Computed values

Q: What does RS-DDH+SOC give for orthorhombic Pb2HfSnO6 (#44)?
A: The computed band gap is 2.95 eV.

Task: estimate the DD-PBE0 result for rhombohedral ordered Sc0.25In0.5Al0.25N (#166) (under biaxial strain of +3.6% in the (0001) plane, other dimensions fixed).
Answer: computed band gap 2.03 eV

Q: What does HSE06 give for hexagonal Mg2PtSi (#194) (cell parameters taken from Mg2PtAl)?
A: The computed band gap is 0.00 eV.

Q: What does HSE06 give for AlSe (Pnnm)?
A: The computed band gap is 2.34 eV.

Task: estimate the PBEsol result for tetragonal GaAlNAs (#115) (cell parameters taken from GaAlNP).
Answer: computed band gap 0.00 eV

Task: estimate the HSE06+D3(BJ) result for monoclinic CS2 (#15).
Answer: computed band gap 3.70 eV

Q: What does r2SCAN give for WRu2Ge (P4/mmm)?
A: The computed band gap is 0.00 eV.

Q: What does PBE0 give for monoclinic Sr4GeSeI2 (#10) (cell parameters taken from Sr4GeTeI2)?
A: The computed band gap is 1.38 eV.

Task: estimate the sX-LDA result for tetragonal ordered BeSe0.4Te0.6 (#119) (P = 3 GPa).
Answer: computed band gap 2.11 eV

Task: estimate the LDA result for C6N6O3 (P63/m).
Answer: computed band gap 2.13 eV

Task: estimate the HISS result for trigonal ordered Si0.4375Ge0.5625 (#156) (+2.4% [0001] uniaxial strain).
Answer: computed band gap 0.90 eV

Q: What does HISS+SOC give for monoclinic AgHg2InS4 (#8)?
A: The computed band gap is 1.18 eV.

Q: What does M06-HF give for wurtzite BP (under biaxial strain of -3% in the (0001) plane, other dimensions fixed)?
A: The computed band gap is 4.96 eV.
Experiment gives unstrained BP (zinc blende, F-43m) a band gap of 2.0 eV.

Task: estimate the HSE06 result for tetragonal Au2CuIn (#139).
Answer: computed band gap 0.00 eV

Task: estimate the HSE06 result for tetragonal ordered Sn0.125Si0.875 (#115) (under biaxial strain of +0.5% in the (001) plane).
Answer: computed band gap 0.85 eV

Task: estimate the r2SCAN result for monoclinic NiC2N2SeS (#8) (-1.5% [010] uniaxial strain).
Answer: computed band gap 1.02 eV

Q: What does HISS+SOC give for orthorhombic IrPtGeSi (#31)?
A: The computed band gap is 0.00 eV.

Task: estimate the HISS+SOC result for Ba3Bi2 (R-3) (remark: doubtful: the gap is so narrow that the bands may be crossed or inverted).
Answer: computed band gap 0.12 eV

Task: estimate the PBEsol result for monoclinic HfO2 (#14) (+3% [001] uniaxial strain).
Answer: computed band gap 4.02 eV
As measured, unstrained HfO2 (monoclinic, P21/c) has a band gap of 6.0 eV (approximate).

Task: estimate the HSE12 result for trigonal Mg2Pd3Sn (#164).
Answer: computed band gap 0.00 eV

Q: What does HSE06 give for tetragonal ordered MgS0.2Te0.8 (#119)?
A: The computed band gap is 3.01 eV.

Q: What does r2SCAN give for tetragonal TaIrGa5 (#123) (cell parameters taken from ZrIrGa5)?
A: The computed band gap is 0.00 eV.

Q: What does HSE06 give for tetragonal Ni8Al3B (#89)?
A: The computed band gap is 0.00 eV.

Q: What does optB88-vdW give for rhombohedral BiScO3 (#161)?
A: The computed band gap is 3.18 eV.